{"compound": "trigonal BaSrNiF6", "space_group": "P3m1", "method": "PBEsol", "remark": "doubtful: the cell and its end members may not have kept one structure", "energy of mixing from Ba2NiF6 and Sr2NiF6 in the P-3m1 structure [meV/atom]": 12.21}